{"formula": "one Ca atom on free-standing monolayer 1H-TaS2 with two S vacancies, one in each face and as close as they can be", "case": "at the transition state for passing through", "xc": "rev-vdW-DF2", "energy cost of deforming the sheet [eV]": 3.18}
{"formula": "clean C54-TiSi2(001) surface", "case": "HfCl4 adsorbed on a full inhibitor layer of (dimethylamino)trimethylsilane (bound by SiMe3(NMe2) → SiC3H9* + C2H6N*; 1.3 per nm²), less one molecule per cell,, surface cell area 1.57 nm²", "xc": "transition-state theory on optB88-vdW//r2SCAN+rVV10", "remark": "not checked against measurements; its electronic state is in doubt; the slab has a lower form; with estimated vibrations", "k_B T² d ln k_des/dT for molecular desorption at 250 °C [eV]": 3.56, "log10 of the molecular desorption rate constant in s⁻¹ at 150 °C": -24.7, "log10 of the molecular desorption rate constant in s⁻¹ at 250 °C": -16.6, "log10 of the molecular desorption rate constant in s⁻¹ at 350 °C": -11.1}
{"formula": "isolated slab with 8 metal-atom layers built from bulk ferroelectric Pca21 HfO2 in the (001) orientation", "case": "polar c axis, 2 O replaced by 2 F apiece on each surface per 26 Å² cell, faces labeled by the as-cut polarization", "xc": "r2SCAN on r2SCAN+rVV10 geometries", "remark": "not checked against measurements; the film left that phase as it relaxed, and what it became depends on the search", "area-normalized excess energy ΔE/2A (average of both faces, relative to the crystal and free HF and H2O at 0 K) [J m⁻²]": -1.635, "relative energy (references: monoclinic P21/c bulk, free HF and free H2O, 0 K) [meV per cation]": -272.4, "E_vac(P+ face) − E_vac(P− face) [eV]": 0.00}
{"formula": "the gas-phase abstraction MoCl4 + H → MoCl3 + HCl", "xc": "ωB97M-V//ωB97X-D3(BJ)", "remark": "this method missed its lab check on activation energies", "Δ‡H at 298 K (quartet path, vs. separated reactants) [kJ/mol]": -9.3}
{"formula": "InGaZnO4 in the amorphous state", "case": "In atom (neighbours O at 2.07, 2.08, 2.16, 2.21 and 2.29 Å; nearest metal Zn at 3.01 Å; 4.02 Å from the defect) at an O vacancy (charge +1; the missing O was bonded to 2 In and 2 Zn; nearest metals Zn at 1.9 Å, In at 2.1 Å, In at 2.4 Å, Ga at 3.0 Å and Zn at 3.4 Å)", "xc": "LAK on r2SCAN geometries", "remark": "a learned potential made the glass; it may ionize in a larger cell; this form is never the stable one in HSE06", "s-channel spin population in the atom's projector augmented-wave sphere [electrons]": 0.004, "α minus β p-electron population in the atom's PAW sphere [electrons]": 0.000, "spin-up minus spin-down d occupation in the atom's PAW sphere [electrons]": 0.000}
{"formula": "clean InP(110) slab", "case": "S atom (bonded to H and C, and to In of the surface) of intact adsorbed EtSH, adsorbed at an areal density of 0.68/nm²", "xc": "r2SCAN+rVV10", "bond distance R(S–H) [Å]": 1.35, "bond distance R(S–C) [Å]": 1.83, "bond length between adsorbate S and surface In [Å]": 2.73, "z − z(top heavy atom of the adsorbate-free surface) [Å]": 1.7}
{"formula": "Si(100)-(2×1) with the dangling bond of each dimer atom saturated by H", "case": "band of the rock of CH3 bonded to Si (mixed with the antisymmetric Si-C stretch of CH3 bonded to Si; the 2nd highest in wavenumber of 3 such; 2 modes per cell) at the reacting site after the step Si-H* + SiMe3Cl → Si-SiMe3* + HCl, 1.2 nm² surface cell", "xc": "PBEsol", "remark": "not checked against measurements; the product may have lower forms; rough, from few k-points", "I_IR per cell (in-plane, x + y) [km/mol]": 7.7}
{"formula": "reaction NH3* + F* → NH2* + HF* on Ru(0001) precovered with 5.9 N per nm²", "case": "supercell area of 1.02 nm²", "xc": "optB88-vdW//rev-vdW-DF2", "remark": "not checked against measurements", "reaction energy relative to isolated adsorbed species, without coadsorbate interactions [eV]": 0.79}